First-principles data

## gaseous Pt(NH2)(acac), name: (acetylacetonato)(amido)platinum
binary-encounter-Bethe (BEB) theory on Hartree-Fock orbitals with an ωB97M-V threshold results
remark: not checked against measurements
maximum total electron-impact ionization cross section: 22.3 Å²
electron energy E_max at peak ionization cross section: 82 eV

## gaseous IrF3(NH2), name: amidotrifluoroiridium
binary-encounter-Bethe (BEB) theory on G0W0 levels//ωB97X-D3(BJ) results
remark: not checked against measurements
maximum total electron-impact ionization cross section: 11.6 Å²
electron energy E_max at peak ionization cross section: 98 eV

## gaseous SeMe(vinyl), name: methyl(vinyl)selenium
binary-encounter-Bethe (BEB) theory on Hartree-Fock orbitals with an ωB97M-V threshold results
remark: this method missed its lab check
maximum total electron-impact ionization cross section: 12.0 Å²

## gaseous SiF(NCO), name: fluoro(isocyanato)silicon
binary-encounter-Bethe (BEB) theory on Hartree-Fock orbitals with an ωB97M-V threshold results
remark: this method missed its lab check
maximum total electron-impact ionization cross section: 7.51 Å²